DFT results

Cu2ZrP2 (P-3m1, #164), +3% strain applied along the [0001] axis by PBEsol => lowest optical phonon frequency at Γ (imaginary shown as negative) 111.4 cm-1
BP (P-6m2) by GFN1-xTB (tight binding) => lowest optical phonon frequency at Γ (imaginary shown as negative) -263.3 cm-1